DFT results

MgZn2In2O6 in R3m, +2% biaxial strain in the (11-20) plane, other dimensions held; MACE-MPA-0 (machine-learned potential); strain energy Es: 8.372 meV/atom; mean biaxial stress (tension positive): 4.843 GPa
Li2O in P4_2/mnm, no. 136, +2% biaxial strain in the (001) plane; LDA; strain energy Es: 3.085 meV/atom; mean biaxial stress (tension positive): 2.667 GPa
GaInB2N4 in Amm2, no. 38, +3.6% uniaxial strain along [010], other dimensions held; LDA; strain energy Es: 13.35 meV/atom; uniaxial normal stress (compression negative): 13.31 GPa
rhombohedral Sb2Te3 in R-3m, +1.6% uniaxial strain along [1-100], other dimensions held; rVV10; strain energy Es: 1.885 meV/atom; uniaxial normal stress (compression negative): 1.090 GPa
FeAl in Imma, +3% biaxial strain in the (001) plane, other dimensions held; PET-OMat-S (machine-learned potential); strain energy Es: 19.37 meV/atom; mean biaxial stress (tension positive): 7.925 GPa
CdI2-type HfSe2, +1.5% shear strain between [1-100] and [0001]; optB86b-vdW; strain energy Es: 0.207 meV/atom; shear stress: 0.172 GPa
CsPSSe2 in Immm, no. 71, +1.6% uniaxial strain along [100]; PBEsol; strain energy Es: 0.651 meV/atom; uniaxial normal stress (compression negative): 0.399 GPa
chalcopyrite CdGeAs2, +3% uniaxial strain along [110]; LDA; strain energy Es: 5.375 meV/atom; uniaxial normal stress (compression negative): 2.318 GPa